a-InZnO (In:Zn = 1:3), Zn atom (bonded to 4 O and 1 H; to 4 O without the defect; 1.78 Å from the defect) at an O vacancy holding one H (charge +1; as H on metal; the missing O was bonded to 1 In and 3 Zn; nearest metals Zn at 1.8 Å, Zn at 2.0 Å, In at 2.4 Å, Zn at 2.5 Å and Zn at 3.0 Å) by DFT-r2SCAN (remark: such values missed their lab check; a learned potential made the glass) => ⁶⁷Zn NMR quadrupolar coupling parameter C_Q -10.6 MHz, asymmetry ηQ of the quadrupole coupling tensor 0.60
AlN(10-10), with one NH2 on each top Al and one H on each top N, Si atom (bonded to 4 Cl, and to 2 N of the surface) of intact adsorbed SiCl4, coverage 1.08 per nm² by r2SCAN+rVV10 => length of the shortest silicon–chlorine bond 2.15 Å, longest Si–Cl bond length 2.26 Å, d_min(Si_ads–N_surf) 1.96 Å, Si-N bond length to surface (max) 1.98 Å, vertical distance above the highest heavy atom of the adsorbate-free surface 1.4 Å
Ta-site V in amorphous Ir45Ta55, averaged over sites by PBEsol on r2SCAN geometries (remark: the same calculation in r2SCAN missed its lab check; a learned potential made the glass; only 2 sites gave a value; sites were chosen for an easy hop of the host's atom) => activation energy offset from tantalum self-diffusion by vacancy hopping (migration energy difference minus vacancy binding energy) 0.93 eV
bare β-Si3N4(10-10), C atom (bonded to 2 H, C and S) of intact adsorbed EtSH, coverage 0.76 per nm² by r2SCAN+rVV10 => bonded C–H distance 1.09 Å, C-C bond distance 1.51 Å, bonded C–S distance 1.86 Å, vertical distance above the highest heavy atom of the adsorbate-free surface 2.8 Å